First-principles data

* CaY2O4 (space group Pnma, #62), (001) surface, terminated by O over O and Ca, from the bulk band edges: DFT-r2SCAN electron affinity 1.82 eV
* low-temperature monoclinic BaBiO3 (space group P21/c, #14), (001) surface, terminated by O over 2 Ba, from the bulk band edges: DFT-r2SCAN electron affinity 2.34 eV
* BaMg2P2 (space group P-3m1), (0001) surface, ending in half a plane of Ba over P, from the bulk band edges: r²SCAN+rVV10 (remark: The ionisation energy lies outside the usual range, so it may be wrong) electron affinity 0.17 eV
* zinc-blende GaAs, (110) surface, terminated by GaAs over GaAs, from the bulk band edges: DFT-r2SCAN electron affinity 4.16 eV [lab value: electron affinity 4.07 eV (single crystal, (110) face, photoelectric threshold minus gap)]
* ordered CuInSe0.5S1.5 (space group C2, #5), (001) surface, terminated by Cu over S, from the bulk band edges: DFT-HSE06 electron affinity 4.76 eV
* Gd4Al4O11 (space group Pm, #6), (010) surface, terminated by half a layer of Gd2O over 2 O, from the bulk band edges: DFT-HSE06 electron affinity 0.13 eV
* BaTa2O3(PO4)2 (space group R-3m, #166), (11-20) surface, terminated by half a layer of O over BaTa2O5P2, from the bulk band edges: DFT-r2SCAN electron affinity 3.53 eV
* GaAlSb2 (space group P-4m2), (100) surface, ending in GaSb over AlSb, from the bulk band edges: r²SCAN+rVV10 electron affinity 4.14 eV